Compound	Symmetry	Theory	Absorption of a small sphere in water (400 to 700 nm) [μm²/μm³]	Absorption of a small sphere in water (700 to 1350 nm) [μm²/μm³]
Nb-Mo-Pt compound Nb14MoPt	P4/mmm	r²SCAN	12	3.4